Computed values

Crystal	Space group	Theory	Remark	Result
NbPd2P2	P-3m1	PET-OMat-S (machine-learned potential)	-	Hill shear modulus 53.12 GPa; VRH-averaged elastic modulus E 143.3 GPa; c11 232.4 GPa; c12 138.5 GPa; c13 121.2 GPa; c33 201.7 GPa
KLiZrF6	P312	DFT-LDA	-	Hill shear modulus 14.21 GPa; VRH-averaged elastic modulus E 37.40 GPa; c11 61.69 GPa; c12 31.29 GPa; c13 24.52 GPa
NaLiS	P4/nmm	DFT (PBEsol)	-	Hill shear modulus 25.07 GPa; VRH-averaged elastic modulus E 61.47 GPa; c11 79.38 GPa; c12 7.61 GPa; c13 24.23 GPa
PbCdSn2S4	C2/m	PET-OMat-S (machine-learned potential)	-	Hill shear modulus 18.52 GPa; VRH-averaged elastic modulus E 46.92 GPa; Poisson's ratio ν_H in the Hill approximation 0.267; aggregate compressional wave velocity V_P 3.192 km/s; polycrystalline shear wave velocity 1.801 km/s; Θ_D (elastic) 204.2 K
Be2CuGaSe4	I-42m	MACE-MPA-0+D3(BJ) (machine-learned potential)	-	Hill shear modulus 35.28 GPa; VRH-averaged elastic modulus E 91.92 GPa; c11 103.8 GPa; c12 59.88 GPa; c13 64.08 GPa; c33 116.8 GPa
CoNi3Te8	R-3	PET-OMat-S (machine-learned potential)	-	Hill shear modulus 35.97 GPa; VRH-averaged elastic modulus E 94.25 GPa; highest Γ-point phonon frequency of the simulation cell 195.4 1/cm; E_mix (ref. NiTe2 and CoTe2, both Pa-3) 1.195 meV/atom; Poisson's ratio ν_H in the Hill approximation 0.310; aggregate compressional wave velocity V_P 4.031 km/s
AgMg2AlS4	I-42m	PET-MAD-S 1.6 (machine-learned potential)	-	Hill shear modulus 20.73 GPa; VRH-averaged elastic modulus E 56.03 GPa; c11 80.78 GPa; c12 55.08 GPa; c13 54.63 GPa; c33 75.34 GPa
HgTeSeS	C2/m	MACE-MPA-0+D3(BJ) (machine-learned potential)	doubtful: it relaxed to a cell whose proportions differ from the given one's by over 8%	Hill shear modulus 13.13 GPa; VRH-averaged elastic modulus E 35.18 GPa; highest Γ-point phonon frequency of the simulation cell 295.8 1/cm; Poisson's ratio ν_H in the Hill approximation 0.340
AuMgCuZn	F-43m	PET-OMat-S (machine-learned potential)	-	Hill shear modulus 20.79 GPa; VRH-averaged elastic modulus E 58.21 GPa; c11 97.55 GPa; c12 97.17 GPa; c44 68.37 GPa; Poisson's ratio ν_H in the Hill approximation 0.400
La3Al2	Immm	PET-OMat-S (machine-learned potential)	-	Hill shear modulus 19.71 GPa; VRH-averaged elastic modulus E 50.70 GPa; Poisson's ratio ν_H in the Hill approximation 0.286; aggregate compressional wave velocity V_P 3.516 km/s; polycrystalline shear wave velocity 1.924 km/s; Θ_D (elastic) 207.0 K
NbRu5	P-62m	PET-OMAD-S (machine-learned potential)	-	Hill shear modulus 130.6 GPa; VRH-averaged elastic modulus E 339.9 GPa; c11 451.9 GPa; c12 197.1 GPa; c13 189.2 GPa; c33 517.9 GPa
ordered ZnSi0.25Ge0.75N2	P1	PET-MAD-S 1.6 (machine-learned potential)	-	Hill shear modulus 107.7 GPa; VRH-averaged elastic modulus E 270.5 GPa; highest Γ-point phonon frequency of the simulation cell 834.2 1/cm; E_mix (ref. ZnSiN2 and ZnGeN2, both Pna21) 4.742 meV/atom; Poisson's ratio ν_H in the Hill approximation 0.256; aggregate compressional wave velocity V_P 7.520 km/s
Ca3AtI5	R3	PET-MAD-S 1.6+D3(BJ) (machine-learned potential)	-	Hill shear modulus 8.55 GPa; VRH-averaged elastic modulus E 21.17 GPa; highest Γ-point phonon frequency of the simulation cell 209.5 1/cm; E_mix (ref. CaAt2 and CaI2, both P-3m1) 7.830 meV/atom; Poisson's ratio ν_H in the Hill approximation 0.238
SiGeC2	P-4m2	r2SCAN meta-GGA	-	Hill shear modulus 180.4 GPa; VRH-averaged elastic modulus E 420.2 GPa; highest Γ-point phonon frequency of the simulation cell 807.0 1/cm; E_mix (ref. SiC and GeC, both F-43m) 7.457 meV/atom; Poisson's ratio ν_H in the Hill approximation 0.164; aggregate compressional wave velocity V_P 9.814 km/s
AgMgInSe3	Cm	DFT (PBEsol)	-	Hill shear modulus 13.57 GPa; VRH-averaged elastic modulus E 37.35 GPa; Poisson's ratio ν_H in the Hill approximation 0.377; aggregate compressional wave velocity V_P 3.715 km/s; polycrystalline shear wave velocity 1.652 km/s
ordered In0.75Ga0.25P0.75Sb0.25	R3m	MACE-MPA-0 (machine-learned potential)	-	Hill shear modulus 26.75 GPa; VRH-averaged elastic modulus E 70.19 GPa; c11 103.9 GPa; c12 44.55 GPa; c13 37.92 GPa; c33 111.4 GPa
MgRuSn2O6	C2/m	MACE-MPA-0 (machine-learned potential)	-	Hill shear modulus 32.73 GPa; VRH-averaged elastic modulus E 89.20 GPa; Poisson's ratio ν_H in the Hill approximation 0.362; aggregate compressional wave velocity V_P 4.918 km/s; polycrystalline shear wave velocity 2.284 km/s; Θ_D (elastic) 333.2 K
LaCuZn2	R3m	MACE-MPA-0 (machine-learned potential)	-	Hill shear modulus 21.98 GPa; VRH-averaged elastic modulus E 58.66 GPa; c11 99.78 GPa; c12 43.02 GPa; c13 44.06 GPa; c33 74.08 GPa
K2PdH6	Fm-3m	DFT-LDA	-	Hill shear modulus 9.99 GPa; VRH-averaged elastic modulus E 25.75 GPa; c11 32.73 GPa; c12 14.09 GPa; c44 10.46 GPa
Ca2PtO4	Cmmm	SevenNet-l3i5 (machine-learned potential)	-	Hill shear modulus 48.84 GPa; VRH-averaged elastic modulus E 125.3 GPa; Poisson's ratio ν_H in the Hill approximation 0.282; aggregate compressional wave velocity V_P 5.450 km/s; polycrystalline shear wave velocity 3.001 km/s; Θ_D (elastic) 405.2 K
BaMg2Sb2	I4/mmm	PET-OMAD-S (machine-learned potential)	-	Hill shear modulus 17.11 GPa; VRH-averaged elastic modulus E 44.19 GPa; c11 76.68 GPa; c12 14.23 GPa; c13 19.19 GPa; c33 59.59 GPa
NaBaScWO6	F-43m	DFT (PBEsol)	-	Hill shear modulus 88.50 GPa; VRH-averaged elastic modulus E 224.3 GPa; c11 315.4 GPa; c12 83.58 GPa; c44 73.81 GPa
In4Al2N3Sb3	P3m1	MACE-MPA-0 (machine-learned potential)	-	Hill shear modulus 11.92 GPa; VRH-averaged elastic modulus E 33.31 GPa; c11 65.30 GPa; c12 36.34 GPa; c13 52.90 GPa; c33 95.58 GPa
RbCsMgBrCl3	I4mm	DFT (PBEsol)	-	Hill shear modulus 8.98 GPa; VRH-averaged elastic modulus E 23.19 GPa; c11 40.69 GPa; c12 12.11 GPa; c13 9.13 GPa; c33 27.96 GPa